Calculated properties

trigonal AlSnTe3 (space group P-31m), biaxially strained by +1% in the (0001) plane by rVV10 => strain energy 1.894 meV/atom, mean in-plane normal stress in the tension-positive convention 0.893 GPa
orthorhombic MnInNO (space group Pmc21) by TASK (remark: not the ground state) => net magnetic moment μ 1.25 μB per atom